Calculated properties

r²SCAN+SOC gives Ti6CuRhPt4 (I4/mmm) a calculated band gap of 0.0 eV.

HSE06 predicts that YPt₂Cu₂ intermetallic (I4/mmm, #139) has a calculated band gap of 0.0 eV.

HSEsol gives Ga₂GeTe (I-42d, #122) a calculated band gap of 0.9 eV.

HSE06 predicts that Li₂MgCdAs₂ (lithium magnesium cadmium arsenide) (P-4m2, #115) has a calculated band gap of 1.6 eV.